crystal; symmetry; case; functional; remark; surface energy [J/m^2]
InAg3Ca(100); I4mm; 10.3 Å film; rev-vdW-DF2; doubtful: it includes the strain energy of another functional's geometry; 0.84
ZnCo2Si(110); P4/mmm; 3.8 Å film; optPBE-vdW; doubtful: it includes the strain energy of another functional's geometry; 1.91
Al2Fe3(010); Fdd2; 9.2 Å film; MEAM (force field); -; 1.85
RhAsP; P21/c; (001) surface, 11.0 Å film; DFT (LDA); doubtful: it includes the strain energy of another functional's geometry; 1.52